rev-vdW-DF2//r2SCAN+rVV10 predicts that the reaction O-[C3H9Si]* + InCp → O-In* + [C3H9Si]C5H5 (InCp = (cyclopentadienyl)indium) at a full inhibitor layer of (dimethylamino)trimethylsilane (bound by SiMe3(NMe2) + H* → SiC3H9* + C2H7N; 2.8 per nm²) on a-SiO₂ with a surface OH coverage of 4.1 per nm² (surface cell area 1.45 nm²) (remark: not checked against measurements; one patch of a glass that a learned potential made; the slab has a lower form) has a transition-state level, with the zero of energy at the separated reactants of 2.09 eV, an Ea from the adsorbed state of 2.46 eV, a reaction energy from the separated reactants to the adsorbed products of 0.75 eV and a ΔE, separated reactants → separated products of 1.19 eV.